Simulation summary

rVV10 run on CrI3 [R-3], sheet, 2 layers finished: largest spin moment on one atom = 2.977 μB, magnetocrystalline anisotropy (positive for an easy axis) = 0.119 meV/atom, magnetocrystalline anisotropy per area of the film (positive for an easy axis) = 0.728 mJ/m², orbital moment of the most magnetic element = 0.077 μB
DFT (PBEsol) run on B2 C1 Rh2 Y1, film with its surfaces parallel to the (100) planes, ≈8-Å-thick layer finished: lattice constant a = 3.745 Å, lattice constant b = 10.30 Å, mean distance to the nearest neighbour = 1.871 Å, height between the outermost atoms = 5.690 Å
HSE06 hybrid DFT run on Ba2 Ir1 O6 Sr1 [C2/m] (remark: doubtful: two programs disagree under PBEsol) finished: energy of mixing from Ba3IrO6 and Sr3IrO6 in the C2/m structure = -57.81 meV/atom
HSE06 hybrid DFT run on SrCd2, (110) film, about 11 Å thick, with Zn for the outermost Cd finished: work function = 3.14 eV
HSE06 hybrid DFT run on Bi3 Cu1 O6 (110) [P2/m], 9.5 Å thick finished: calculated band gap = 1.32 eV
TASK run on β-Sr2SiO4 [P21/c], Be substituting for Si, 1 in 4 finished: net spin moment of the cell = 2.001 μB, largest spin moment on one atom = 0.593 μB
HSE06 hybrid DFT run on Ba1 Rh3 Zn2 [P6/mmm] finished: density of states within about 0.4 eV of the Fermi level = 0.498 states/eV per atom, shear modulus (Hill average) = 51.23 GPa, Young's modulus (Hill average) = 133.4 GPa, elastic constant C11 = 168.6 GPa, elastic constant C12 = 74.87 GPa, elastic constant C13 = 81.22 GPa
r2SCAN meta-GGA run on Fe1 Ni2 (10-10) [P-62m], 17.6 Å thick (remark: doubtful: it includes the strain energy of another functional's geometry) finished: surface energy = 2.24 J/m²